amorphous Zr$_{41}$Si$_{11}$N$_{48}$ with one Zr atom replaced by K, site average by r²SCAN (remark: a learned potential made the glass) -> Bader charge of K 0.69 e, Bader volume of K 15.6 Å³, magnetic moment of K 0 μB, distance from K to its nearest atom 2.48 Å
single interstitial K atom in a-HfO$_2$, charge state +1, averaged over the lowest-energy site in each cell by r²SCAN (remark: a learned potential made the glass) -> Bader charge of K 0.82 e, net spin moment 0.0 μB
Ti$_3$SiC$_2$ [No. 194], potassium diffusion by exchange with a vacancy, substitutional on the Si site, paired with V_Si by r²SCAN -> Bader charge of K (at the transition state) 0.45 e, magnetic moment of K (at the transition state) 0.04 μB, relaxation volume (at the transition state) 14.3 Å³, shortest K-Ti distance (at the transition state) 2.77 Å, shortest K-Si distance (at the transition state) 3.05 Å, shortest K-C distance (at the transition state) 3.51 Å